Within r2SCAN, S_Se in a sheet of CrSeBr (1 in 12) is found to have a total spin moment m_s of the cell of 36 Bohr magnetons and a largest on-site spin moment of 3.036 Bohr magnetons.

Within AM05, a (110) film of MnAu2Zn (about 9 Å thick) is found to have a work function φ of 4.51 eV.

Within HSE06, neutral Sc_Ru in tetragonal Sc3Ru2Ni (P4/mmm) (24-atom cell) (remark: doubtful) is found to have an average DOS within approximately ±0.4 eV of the Fermi level of 0.372 states/eV per atom.

Within r2SCAN, orthorhombic Zn2SeTe (Pmm2) is found to have an a-axis lattice constant of 4.171 angstrom, a lattice parameter b of 12.54 angstrom and a c-axis length of 5.863 angstrom.

Neutral Cu_Pd in tetragonal PdCuAl2 (P4/mmm) (32-atom cell, from the pure elements) was studied in PET-OMAD-S (machine-learned potential), where its defect formation energy equals 1.50 eV.

monoclinic YScTa2O8 (P2) was studied in MACE-MPA-0 (machine-learned potential), where its V/N equals 12.6 A^3/atom.

HfZrCl4 (Pm) was studied in rVV10, where its mass density equals 5.230 g/cc, its average nearest-neighbor distance equals 2.612 angstrom, its average bond length from Zr to its 6 closest atoms equals 2.634 angstrom and its average bond length from Hf to its 6 closest atoms equals 2.611 angstrom.

tetragonal Ru2CoNi3Al6 (P4mm) was studied in BEEF-vdW, where its average DOS within approximately ±0.4 eV of the Fermi level equals 0.440 states/eV per atom.

Within r2SCAN+rVV10, a neutral Se vacancy (site 2 of 5) in TaW3Se5Te3 (P3m1) (48-atom cell, from the pure elements) is found to have a defect formation energy of 3.83 eV.

Within HSE06, tetragonal Ca2AgGaSe4 (I-42m) is found to have a directional harmonic mean hole mass ⟨1/m_h*⟩⁻¹ of 2.095 m_e, a Hill shear modulus of 7.10 GPa, a Hill-averaged Young's modulus of 20.12 GPa, a c11 of 46.25 GPa, a c12 of 36.78 GPa and a c13 of 36.64 GPa.

Within HSE06, the (001) rocksalt GdP surface (11.3 Å film) (remark: doubtful: it includes the strain energy of another functional's geometry) is found to have a γ_surf of 0.72 J/m^2.

Within r2SCAN, Mg4HfZr3Rh4Ga4 (P-43m) is found to have a mass density of 7.616 g/cc, an average nearest-neighbor distance of 2.782 angstrom, an a-axis lattice constant of 6.466 angstrom, an average bond length from Hf to its 8 closest atoms of 2.768 angstrom and an average bond length from Zr to its 8 closest atoms of 2.811 angstrom.